Computed values

amorphous InGaZnO4, O atom (bonded to 2 In and 1 Ga; 3.28 Å from the defect) at interstitial H (charge +1; as a hydroxyl; nearest metals Ga at 2.3 Å, In at 2.6 Å, Ga at 2.6 Å, Zn at 2.7 Å and Ga at 2.9 Å) by HSE06 on r2SCAN geometries (remark: such values missed their lab check; a learned potential made the glass) -> ¹⁷O NMR quadrupolar coupling parameter C_Q 6.35 MHz